DFT results

formula & space group & method & bulk modulus K [GPa] \\
\hline
IrMoNb$_2$ & Fm$\bar{3}$m & PBEsol & 259 \\